{"formula": "InCdBr3", "sg": "Pnma", "case": "Te substituting for Br (2-fold site), 1 in 24", "xc": "rMS-RPBEl", "total spin magnetic moment of the cell [μB]": 1, "maximum spin magnetic moment on a single atom [μB]": 0.296}
{"formula": "Y2Sc2BBr5", "sg": "C2/m", "case": "Se substituting for Br (next to 3 Sc and 1 Y), 1 in 15", "xc": "GGA-PBEsol", "remark": "doubtful: the average over energy may be far from the value at the Fermi level itself, and can even change the other way", "DOS near EF (about ±0.4 eV) [states/eV per atom]": 0.379}
{"formula": "C₂SeSnTi₄", "sg": "P-6m2, #187", "xc": "r²SCAN", "ΔHf [eV/atom]": -1.04}
{"formula": "Ge₁₄Sb₂Se₁₉", "sg": "P1, #1", "case": "intermediate pair", "xc": "HSE06", "DOS near EF (about ±0.4 eV) [states/eV per atom]": 0.323}
{"formula": "Hf4Rh3Zn", "sg": "I4/mmm", "xc": "r²SCAN+SOC", "remark": "doubtful: it includes the strain energy of another functional's geometry", "ΔHf [eV/atom]": -0.71}
{"formula": "Ca3AsP2", "sg": "P-62m", "case": "Ga substituting for As, 1 in 6", "xc": "MACE-MPA-0 (machine-learned potential)", "substitution energy [eV]": 1.64}
{"formula": "cubic perovskite cesium strontium fluoride", "case": "Sc-for-Sr substitution, sublattice concentration 1/8", "xc": "r²SCAN+D3(BJ)", "remark": "doubtful: the moment doesn't fit the electron count, so bands are partly filled on this k-mesh", "total spin magnetic moment of the cell [μB]": 0.741, "maximum spin magnetic moment on a single atom [μB]": 0.501}
{"formula": "NNi₆Pd₂", "sg": "Fm-3m, #225", "case": "(1 1 1) surface, thickness t = 16.9 Å", "xc": "r²SCAN+rVV10", "DOS near EF (about ±0.2 eV) [states/eV per atom]": 1.247}